According to DFT (r2SCAN), SnMgSSe in P-6m2, no. 187 (under 6 GPa pressure) has a calculated band-gap energy of 0.00 eV.

According to HSE06@PBE, GeSi<sub>2</sub>O<sub>6</sub> in C222, no. 21 (uniaxial strain ε = +1% along [100]) (remark: doubtful: the step to a band edge, which was taken from another method's bands, may not hold here) has a calculated band-gap energy of 6.68 eV.